Computed values

Within PET-OMat-S (machine-learned potential), CoPt$_{2}$Cu (10-10) (R-3m) (slab thickness = 7.8 Å) is found to have a surface energy per unit area of 1.9 J/m².
A neutral Pd vacancy in HfPd3 (Pm-3m) (32-atom cell, Hf-rich) was studied in MS-PBEl (remark: doubtful: it includes the strain energy of another functional's geometry), where its ΔE$_{f}$ equals 1.4 eV.
Within SG4, the (010) surface of PdCu5Zn6 (Cmmm) (5.7 Å film) is found to have a density of electronic states g(E) within roughly 0.2 eV on either side of the Fermi level of 0.346 states/eV per atom.
ordered PdIn$_{0.75}$Al$_{0.25}$ (110) (P4/mmm) (slab thickness = 8.9 Å) was studied in DFT-PBEsol, where its WF equals 4.6 eV.
InNiO$_{3}$ (11-20) (R3c) (slab thickness = 5.2 Å) was studied in DFT-r2SCAN, where its ionization potential (IP) equals 6.5 eV.
Ti$_{6}$SnPb (F4$_{1}$32) was studied in r2SCAN+SOC (remark: doubtful: it includes the strain energy of another functional's geometry), where its E$_{form}$ equals -0.2 eV per atom.
YAuAgIn (Imm2) was studied in rev-vdW-DF2, where its density of electronic states g(E) within roughly 0.4 eV on either side of the Fermi level equals 0.372 states/eV per atom.
Within WC, Se substituting for O (site 1 of 3) in Ruddlesden–Popper Sr3Ti2O7 (I4/mmm) (1 in 28) (remark: doubtful: it includes the strain energy of another functional's geometry) is found to have a substitution energy of 5.8 eV.